Computed values

Ti6WGa5 (C2/m) was studied in r²SCAN, where its EFG tensor eigenvalue V_zz for W equals 8.53 ×10²¹ V/m² and its (V_xx − V_yy)/V_zz at the W site equals 0.44.